Calculated properties

[r²SCAN+rVV10] PuPbTl2S4 in #10: hole mass (along b) = 0.25 m_e, hole mass (at 2° from [101]) = 0.31 m_e, hole mass (at 6° from [10−1]) = 2.9 m_e
[r²SCAN+rVV10] C28H28CuN14 in P-1: hole mass (along b) = 4.1 m_e
[DFT (r2SCAN)] BaSrSnO4 in Cmcm: hole mass (along b) = 1.4 m_e, hole mass (along c) = 2.7 m_e, hole mass (along a) = 3.4 m_e
[r²SCAN+rVV10] GaSe in C2/m: hole mass (at 2° from [10−1]) = 0.14 m_e, hole mass (along b) = 0.93 m_e, hole mass (at 22° from the normal to the ab plane) = 1.8 m_e; vs observed: GaSe (phase not stated): hole mass 0.8 m_e (in the basal plane)